DFT results

optB88-vdW//rev-vdW-DF2 run on the reaction AlCpCl* → AlCl* + (Cp)* on Al-terminated NiAl(100) (remark: the same calculation in rev-vdW-DF2 missed its lab check; an adsorbate's ring lies on the surface, and has nearly left its metal) finished: activation barrier from the adsorbed reactant = 1.05 eV
rev-vdW-DF2 run on CH3OH* → CH2OH* + H* on Rh(111) precovered with 11.9 O/nm², 1.01 nm² cell (remark: this method missed its lab check on clean surfaces' barriers; the barrier may be too high, as the path starts above the reactants' lowest state) finished: activation barrier from the adsorbed reactant = 1.07 eV, energy of the transition state less that on the clean surface, both relative to the gas = 0.26 eV
rev-vdW-DF2 run on the reaction N2H4* → NH2NH* + H* on Ir(211) precovered with 1.6 hfac per nm², 1.82 nm² cell, hfac: hexafluoroacetylacetonate (remark: this method missed its lab check on clean surfaces' barriers) finished: activation barrier from the adsorbed reactant = 1.01 eV, reverse activation barrier from the separately adsorbed products = 0.98 eV
r²SCAN+rVV10//rev-vdW-DF2 run on reaction MoCp(NO)* → Mo(Cp)* + NO* on Mo(111) (remark: the same calculation in rev-vdW-DF2 missed its lab check; only an estimate, as no saddle converged) finished: activation barrier from the adsorbed reactant = 0.35 eV